r²SCAN with semicore states predicts that an O atom (bonded to 1 Ga and 3 Zn at 1.95 to 2.02 Å) in amorphous phase of InGaZnO$_{4}$ (3 K/ps quench) (defect-free, quenched sample 4) (remark: such values missed their lab check; a learned potential made the glass; the sign means little, as η is near 1) has a C_Q(¹⁷O) of 2.17 MHz.

HSE06 on r²SCAN geometries gives an O atom (bonded to 3 In and 1 Ga; 3.29 Å from the defect) at an O vacancy holding two H (charge +2; as one H on metal and a hydroxyl; the missing O was bonded to 3 In and 1 Zn; nearest metals Zn at 1.8 Å, In at 2.1 Å, In at 2.4 Å, In at 2.4 Å and Ga at 3.8 Å) in a-InGaZnO (In:Ga:Zn = 2:1:1) (remark: such values missed their lab check; a learned potential made the glass) a C_Q(¹⁷O) of -3.54 MHz.

r2SCAN predicts that an O atom (bonded to 2 Ga and 1 Zn; 3.11 Å from the defect) at interstitial H (charge -1; as a hydroxyl; nearest metals Ga at 2.5 Å, Zn at 2.5 Å, Ga at 2.6 Å, In at 3.0 Å and Zn at 3.4 Å) in a-InGaZnO (In:Ga:Zn = 1:3:2) (remark: such values missed their lab check; a learned potential made the glass; metals trap two of the electrons, and in HSE06 such forms are almost never as stable as charge +1) has a C_Q(¹⁷O) of 5.21 MHz and an EFG asymmetry parameter η of 0.48.

HSE06 on r²SCAN geometries predicts that an O atom (bonded to 2 In and 1 Ga; 3.61 Å from the defect) at an O vacancy holding one H (charge +1; as H on metal; the missing O was bonded to 2 In and 2 Zn; nearest metals Zn at 1.8 Å, In at 2.1 Å, In at 2.5 Å, Zn at 2.6 Å and In at 3.1 Å) in amorphous In-Ga-Zn oxide (In:Ga:Zn = 3:1:2) (remark: such values missed their lab check; a learned potential made the glass) has a C_Q(¹⁷O) of 4.86 MHz.

LAK on r²SCAN geometries gives an O atom (bonded to 3 Ga at 1.84 to 1.94 Å) (the 3rd highest in coupling of 3 such) in Ga-Zn-O in the amorphous phase (Ga:Zn at. ratio 5:1) (defect-free, quenched sample 1) (remark: such values missed their lab check; a learned potential made the glass) a C_Q(¹⁷O) of 5.38 MHz.